Computed values

## antipolar Pbca HfO₂ (001) slab in vacuum (6 cation layers), indexed on a 10.0 × 5.2 × 5.0 Å cell, bare, doped with 2 Al for Hf and 1 O vacancy per 52 Å² cell, dopants in the second cation layer
one-shot HSE06 on r2SCAN+rVV10 orbitals and geometries results
remark: not checked against measurements; includes a move of the O vacancy to the surface; the k-mesh can miss a band edge
ionisation potential of the dopant-side surface: 8.37 eV
far-side ionization potential (IP): 7.29 eV
electron affinity (E_vac − EC), near-dopant face: 3.69 eV
electron affinity (E_vac − EC), far face: 2.61 eV
theoretical electronic band gap (counting any surface states): 4.67 eV

## unsupported 7-cation-layer slab model of the (0001) surface of α-Al₂O₃ (corundum, R3̄c), indexed on a 4.8 × 4.8 × 13.0 Å cell, 2×2 cell, bare, doped with 1 Sc for Al per 78 Å² cell, dopants in the middle layers
r2SCAN+rVV10 results
remark: not checked against measurements; the k-mesh can miss a band edge
ionisation potential referenced to the higher of the two faces' vacuum levels: 6.68 eV
ionisation energy I measured to the lower of the slab's two vacuum levels: 6.53 eV
depth of the conduction band minimum below the higher of the two surface vacuum levels: 1.38 eV
χ (surface with lower E_vac): 1.23 eV
theoretical electronic band gap (counting any surface states): 5.30 eV